Computed values

Mn<sub>2</sub>IrAl (110) surface (F-43m, cubic), 6.2 Å thick | r2SCAN | net magnetic moment 2.06 μB per atom
Ba<sub>4</sub>Sb<sub>3</sub>As (P1, triclinic) | vdW-DF-cx | density of states within about 0.4 eV of the Fermi level 0.254 states/eV per atom